Computed values

According to r2SCAN meta-GGA, a (0001)-oriented surface of BiIr2O6 [P-31m, no. 162] has a surface energy of 0.63 J m-2.
At the r2SCAN meta-GGA level, a (001)-oriented surface of Mn4OsIrPd4 [Amm2, no. 38] shows a surface energy of 1.56 J m-2.
At the r2SCAN meta-GGA level, the (100) surface of YMn4Al8 [I4/mmm] shows a surface energy of 1.55 J m-2.
According to DFT (PBEsol), the (10-10) surface of Co3Ni3C [P31m] has a surface energy of 2.50 J m-2.
According to r2SCAN meta-GGA, a (11-20)-oriented surface of MnFe6Ga [P-6m2, no. 187] has a surface energy of 1.99 J m-2.
According to r2SCAN meta-GGA, a (10-11)-oriented surface of ScW2Re2C4 [P63mc, no. 186] has a surface energy of 2.73 J m-2.
According to r2SCAN+rVV10, a (101)-oriented surface of chalcopyrite zinc germanium diarsenide has a surface energy of 0.89 J m-2.
According to r2SCAN+rVV10, a (102)-oriented surface of MgMo3Co4Ge4 [I-42m, no. 121] (without spin polarization) has a surface energy of 2.65 J m-2.
At the r2SCAN meta-GGA level, the (010) surface of NiTh4N3 [Cmcm] (no spin) shows a surface energy of 1.04 J m-2.
At the r2SCAN meta-GGA level, a (001)-oriented surface of TiW2CoB3 [Cmcm, no. 63] (without spin polarization) shows a surface energy of 3.47 J m-2.
According to r2SCAN meta-GGA, a (01-12)-oriented surface of Mg2Sc3TiS8 [R-3m, no. 166] has a surface energy of 0.66 J m-2.
At the r2SCAN+U level, a (001)-oriented surface of NaFe2CrOF8 [Pnma, no. 62] shows a surface energy of 0.80 J m-2.
According to r2SCAN+rVV10, a (210)-oriented surface of LiIn4GeBi3 [P-43m, no. 215] has a surface energy of 0.60 J m-2.
At the r2SCAN meta-GGA level, a (112)-oriented surface of Na4CdOF4 [P4/mmm, no. 123] shows a surface energy of 0.57 J m-2.
At the DFT (PBEsol) level, the (0001) surface of La2Be2GeSi [P63mc] shows a surface energy of 1.51 J m-2.
At the r2SCAN meta-GGA level, the (01-11) surface of Ba(IO3)2 [P-3] shows a surface energy of 0.24 J m-2.
At the r2SCAN meta-GGA level, the (100) surface of Mn2FeOs [P4/mmm] shows a surface energy of 2.43 J m-2.
At the r2SCAN meta-GGA level, a (311)-oriented surface of KTlBiF6 [P21/c, no. 14] shows a surface energy of 0.26 J m-2.
According to r2SCAN meta-GGA, a (210)-oriented surface of SrMnO2 [Pna21, no. 33] has a surface energy of 0.77 J m-2.
According to r2SCAN+rVV10, a (10-1)-oriented surface of Ag3CuTeS [P21/m, no. 11] has a surface energy of 0.41 J m-2.
At the r2SCAN+rVV10 level, a (0001)-oriented surface of CsRb2TlAt4 [R-3m, no. 166] (remark: may be polar) shows a surface energy of 0.53 J m-2.
At the r2SCAN meta-GGA level, a (31-1)-oriented surface of Mn3Pd [Immm, no. 71] shows a surface energy of 1.63 J m-2.
At the r2SCAN meta-GGA level, a (10-11)-oriented surface of ordered Zr0.5Ti0.5Mn2 [R3m, no. 160] shows a surface energy of 1.92 J m-2.
At the r2SCAN+U level, the (0001) surface of Al3CrO6 [R-3] shows a surface energy of 1.67 J m-2.